Simulation summary

Formula & System & Method & Remark & Result \\
\hline
H-terminated Si(110) with one H per top-layer Si atom & etch step (*Si)(*SiH)2SiBr + Br(g) → (*SiH)2SiBr2 + *Si• (Br• breaking the Si-Si back bond), in-plane supercell area: 1.25 nm2 & rev-vdW-DF2//r²SCAN+rVV10 & r2SCAN+rVV10 missed its lab check on barriers; a barrierless path may exist; a lower path may exist; semilocal DFT tends to lower or remove radicals' barriers; the etchant has already bound at the start; the saddle may be that of another motion & activation barrier from an intermediate 0.31 eV \\
hydroxylated α-cristobalite SiO$_2$(101) (4.9 OH/nm², single silanols) & etch step (*CH2)(*O)2SiF + H(g) → (*CH2)(*O)SiHF + *O• (H• breaking the Si-O back bond, from the Si side; CH2 in place of one of the site's O neighbours), lateral cell size: 1.63 nm² & HSE06-D3(BJ)//r²SCAN+rVV10 & this method missed its lab check on barriers; a lower path may exist; semilocal DFT tends to lower or remove radicals' barriers; the saddle may be that of another motion & activation energy from the adsorbed state 2.13 eV; TS energy relative to isolated reactants 2.09 eV; energy barrier for the reverse reaction 0.04 eV; overall activation barrier ΔE‡ (largest uphill difference between any state and a subsequent one) 2.13 eV \\
β-phase Si$_3$N$_4$(0001) with mixed surface termination, 6.0 NH$_2$ plus 6.0 NH per nm² & etch step (*N)2(*NH)Si(NH2) + HF(g) + H2O(g) → (*N)2SiF(NH2)···*NH2 + H2O(g) (HF adding across the Si-N back bond (to *NH), with H2O as the proton's relay), in-plane supercell area: 1.50 nm2 & ωB97M-V//r²SCAN+rVV10 & r2SCAN+rVV10 missed its lab check on barriers; a lower path may exist & activation energy from the adsorbed state 1.42 eV; transition state energy with respect to the separated reactants 0.12 eV; reverse barrier from an intermediate 0.69 eV \\
Ge(111), with one H on each top Ge atom & etch step (*Ge)GeCl3 + H(g) → *Ge• + GeHCl3(g) (H• breaking the last Ge-Ge back bond), 1.25 nm² cell & rev-vdW-DF2//r²SCAN+rVV10 & r2SCAN+rVV10 missed its lab check on barriers; its electronic state is in doubt; semilocal DFT tends to lower or remove radicals' barriers & activation barrier from an intermediate 0.12 eV; transition state energy with respect to the separated reactants 0.04 eV; reverse barrier from the adsorbed products 1.36 eV; overall barrier including desorption (largest rise from any state to a later one) 0.27 eV \\